Simulation summary

- thermal AB-cycle ALD of WSi2 (A = WCl5, B = SiH2I2) on Si-terminated tetragonal WSi2(112), doses: 10 Pa for 2 s then 100 Pa for 10 s, with 5 s purges: a mean-field microkinetic model on RPBE//rev-vdW-DF2 (worse than guessing on published processes) (remark: this model missed its lab check; some by-products' volatility is assumed; saturation is unsure, as dense layers rebuild the surface; no growth of WSi2; that may be false, as this functional puts deposition too far uphill) net Si growth per cycle at 100 °C -0.012 atoms/nm², net W growth per cycle at 100 °C 0.00 atoms/nm², net Si growth per cycle at 300 °C -0.13 atoms/nm², net W growth per cycle at 300 °C -0.064 atoms/nm²
- amorphous indium-zinc oxide (1:2 In:Zn), O atom (neighbours Zn at 1.96 Å (which has 4 O), Zn at 2.00 Å (4 O), Zn at 2.04 Å (4 O), In at 2.30 Å (6 O)), no defects, quench #2, broadening = 1 eV, energy calibrated to expt. ZnO peak: r2SCAN with a full core hole (remark: such values missed their lab check; a learned potential made the glass) O K-edge XANES onset energy at σ = 0.25 Mb 531.80 eV, E_centroid (O K-edge XAS, 528–548 eV) 538.05 eV, oxygen K-edge absorption peak energy (1st of 4 peaks) 534.1 eV, E_peak (O K-edge XAS, 2nd of 4 peaks) 536.6 eV, hν at O K-edge XAS peak 3 of 4 539.7 eV, O K-edge XANES peak energy (peak 4 of 4) 543.4 eV
- amorphous GeSe2, reaction Ge-Se + NH3 → Ge-NH2 + H-Se of one molecule with one Ge-Se bond, at one 2.4 Å bond picked as typical, with the attacked Ge bonded to 4 Se, and the leaving Se to 2 Ge at an angle of 101° to the bond, in the product: r2SCAN+rVV10 (remark: a learned potential made the glass) r(Ge_attacked–Se_leaving) 3.97 Å, distance between the attacked Ge and the N of the molecule 1.85 Å, distance between the attacking molecule's nitrogen and the transferring hydrogen 3.54 Å, interatomic distance between the departing Se and the migrating H 1.49 Å
- amorphous multicomponent oxide with In, Ga and Zn cations in a mole ratio of 1:4:1, Ga atom (bonded to 4 O at 1.82 to 1.90 Å) (the lower in coupling of 2 such), melt-quench model no. 7, without defects: r2SCAN with semicore states (remark: such values missed their lab check; a learned potential made the glass) ⁷¹Ga C_Q -12.6 MHz
- gas-phase oxidative addition of N2H4 to Rh(CH2CHCH2)(CO)2 to form Rh(CH2CHCH2)(NH2)2(CO)2: ωB97M-V//ωB97X-D3(BJ) (remark: this method missed its lab check on activation energies; spin-contaminated) 298 K activation enthalpy for the singlet channel measured from the separated-reactant asymptote 205.7 kJ mol⁻¹
- solution-phase oxidation of the Si-Si linkage of SiF3-SiF3 (a molecular cluster representing silicon) by H2O2 in water, 3 extra explicit H2O, [etchant] = 1 M, multistep oxidation pathway: LC-ωPBE-D3(BJ)/SMD//B3LYP-D4 (remark: this method missed its lab check; no saddle was found, so a constrained structure stands in for it) Gibbs energy ΔG of transition state 6 (silicon–oxygen bond cleavage) at 25 °C referenced to the reactants at infinite separation 2.9 kJ mol⁻¹
- reaction Ru(C2H5)Cp(CO)2* → Ru(C2H5)(CO)2* + (Cp)* on Ru(10-15) precovered with 11.8 H per nm², simulation cell of 1.69 nm² in the surface plane: RPBE//rev-vdW-DF2 (remark: the barrier may be too high, as the path starts above the reactants' lowest state; DFT didn't follow the whole path; the reactant is unbound in this method, so this means little) intrinsic activation energy of the surface step, from the adsorbed reactant 1.20 eV
- hexagonal La2O3 (No. 164), silicon incorporated on the lanthanum sublattice complexed with hydrogen in an interstitial position (Si_La–H_i), net charge -2 e: r2SCAN (remark: such values missed their lab check) initial-state O 1s core-level binding energy shift relative to the pristine crystal for an atom 5.5 Å from the defect center -0.45 eV
- amorphous Ga-Zn oxide (Ga:Zn = 1:2), Zn atom (bonded to 4 O; 3.24 Å from the defect) at an O vacancy with one H 4.0 Å away (charge -1; as H on metal; the missing O was bonded to 1 Ga and 2 Zn; the metals nearest to the vacant site are Zn at 1.4 Å, Zn at 1.7 Å, Ga at 2.1 Å, Ga at 3.1 Å and Zn at 3.2 Å): LAK on r2SCAN geometries (remark: such values missed their lab check; a learned potential made the glass; metals trap two of the electrons, and in HSE06 such forms are almost never as stable as charge +1) C_Q(⁶⁷Zn) -22.0 MHz
- atomic phosphorus (one atom) on free-standing pristine ML 1H-MoS2, permeation TS: rev-vdW-DF2 on r2SCAN+rVV10 geometries total magnetic moment 1 μ_B
- cubic InP (No. 216), recoiling In atom, 4-fold coordinated by P, 144 atoms in the cell, 0 K, knock-on direction ≈3° from [-1-1-1] and 68° from an outward bond vector, P atom 4.4 Å ahead and 2.2 Å off that line, one run with recoil energy 10.9 eV: r2SCAN molecular dynamics (remark: may be off, as a trajectory didn't conserve energy well) PKA displacement at t = 75.08 fs 2.67 Å, PKA displacement at t = 110.77 fs 3.35 Å, PKA displacement at t = 168.17 fs 3.99 Å, PKA displacement at t = 251.65 fs 4.43 Å, PKA displacement at t = 371.65 fs 4.49 Å, PKA displacement at t = 559.49 fs 5.27 Å
- reaction HfHCpCl2* → HfHCl2* + (Cp)* on Hf/N-terminated HfN(100): RPBE//rev-vdW-DF2 (remark: DFT didn't follow the whole path) intrinsic activation energy of the surface step, from the adsorbed reactant 1.56 eV
- the reaction Si3H8* → SiH3SiH2* + SiH3* on Co/Si-terminated CoSi(100) precovered with 8.5 Cl per nm², 1.17 nm² cell: harmonic transition-state theory on RPBE//rev-vdW-DF2 (remark: the surface itself rearranges; no saddle, and the path may rise further) log10 of the reactive sticking probability at 300 °C, assuming no blocking by the layer -36.2
- hexagonal Ti5Si3 (No. 193), niobium incorporated on the titanium sublattice (Nb_Ti), lowest of the nonequivalent sites, elemental-reference or zero-vacancy-energy bounds for the rich limits, equilibrium with other compounds disregarded: RPBE on r2SCAN geometries (remark: not checked against measurements) dissolution energy of Nb from bulk Nb (Ti-rich) 0.22 eV, dissolution energy of Nb from bulk Nb (Si-rich) -0.98 eV
- cubic PtAl2 (No. 225), free-standing 1.67 nm thick (100) film, atomic layers: 11, termination: Al on both faces: r2SCAN DOS at E_F 0.331 states/(eV atom)
- H2_ad → 2 H_ad on Mo(321) with a preadsorbed I layer of 6.3 atoms nm⁻², simulation cell of 1.11 nm² in the surface plane: r2SCAN+rVV10//rev-vdW-DF2 (remark: the same calculation in rev-vdW-DF2 missed its lab check on clean surfaces' barriers; getting through the layer probably has a higher barrier; the saddle is mainly another motion than the bond's breaking; the top lies below the separated reactants or products) E_a,rev (from separately adsorbed products) 1.33 eV, saddle-point energy with respect to the gaseous reactant -0.12 eV